Computed values

Mn5Au7 (#12); PBEsol+SOC; net magnetic moment 1.7 μB per atom
MnIr4Al5 (#123), cell parameters taken from MnCo4Al5; DFT (PBEsol); net magnetic moment 0.1 μB per atom
FePtPd14 (#38); HISS; net magnetic moment 0.6 μB per atom
Mn3Sn2Se2 (R-3m); GAM; net magnetic moment 1.1 μB per atom
Mo6MnFeAl4C4 (Cm), +0.8% uniaxial strain along [010]; HSE06 hybrid DFT; net magnetic moment 0.2 μB per atom
FeCo3Al2 (#123), +0.5% axial strain in the [001] direction; DFT (PBEsol); net magnetic moment 0.8 μB per atom
BaCrF6 (#166), AFM, alternating (10-10) planes; SOGGA; net magnetic moment 0.0 μB per atom
V2Pd3Pt3 (Fmmm); LDA+SOC; net magnetic moment 0.3 μB per atom
Ni2AuZn (#123), under an applied pressure of 7.5 GPa; DFT (PBEsol); net magnetic moment 0.1 μB per atom
CrFe2Ni5 (#139), biaxially strained by -1% in the (001) plane; SCAN+rVV10; net magnetic moment 1.4 μB per atom
GdCuOSe (#129); r2SCAN meta-GGA; net magnetic moment 1.8 μB per atom
SnVPt2Se8 (#10); PBEsol+SOC; net magnetic moment 0.1 μB per atom